First-principles data

1. Zr2TeSe2 (C2/c, No. 15): DFT (r2SCAN) density of states at the Fermi level 0.57 per eV per atom
2. Y5Ru4Zn (P4/mmm): DFT (r2SCAN) density of states at the Fermi level 0.66 per eV per atom